Calculated properties

* Σ3 (441)/(225)[1-10] ATGB of CsCl-type RuAl: GGA-PBEsol (remark: not checked against measurements) work of separation into two free surfaces 4.22 J m-2
* [001]-axis Σ29(520) STGB in fcc-Au: RPBE (remark: not checked against measurements; may depend on the cell's size) work of separation into two free surfaces 0.94 J m-2
* the Σ99 (557)[1-10] symmetric tilt grain boundary in rock-salt MgO: HSE (remark: not checked against measurements) work of separation into two free surfaces 2.92 J m-2
* the Σ21 (4-21)[11-2] symmetric tilt grain boundary in diamond-cubic Ge: r²SCAN (remark: not checked against measurements) work of separation into two free surfaces 1.70 J m-2
* Σ67 (972)[-111] symmetric tilt grain boundary in bcc W: RPBE (remark: not checked against measurements) work of separation into two free surfaces 4.22 J m-2
* the Σ27 (115)[1-10] symmetric tilt grain boundary in rock-salt TiC: r²SCAN (remark: not checked against measurements) work of separation into two free surfaces 3.11 J m-2
* the Σ9 (221)[1-10] symmetric tilt grain boundary in CsCl-type RhAl: GGA-PBEsol (remark: not checked against measurements) work of separation into two free surfaces 3.36 J m-2
* (-113) twin boundary in m-HfO2: r²SCAN (remark: not checked against measurements; may depend on the cell's size) work of separation into two free surfaces 2.01 J m-2
* fcc Ir(111)/Cl/fcc Ir(111) junction with 3.5 Cl atoms per nm², stack order from bottom to top, close-packed directions parallel, twin-related electrodes: RPBE (remark: the same calculation in r2SCAN missed its lab check; an idealized interface) work of separation W_sep at the weakest plane 1.98 J m-2
* Σ33(441)[1-10] symmetric tilt GB in fcc Al: r²SCAN (remark: not checked against measurements) work of separation into two free surfaces 1.62 J m-2
* Σ41 (443)[1-10] symmetric tilt grain boundary in fcc Cu: RPBE (remark: not checked against measurements; a lower structure may exist; may depend on the cell's size) work of separation into two free surfaces 1.93 J m-2
* the Σ67 (337)[1-10] symmetric tilt grain boundary in fluorite NiSi2: GGA-PBEsol (remark: not checked against measurements; a lower structure may exist; may depend on the cell's size) work of separation into two free surfaces 2.30 J m-2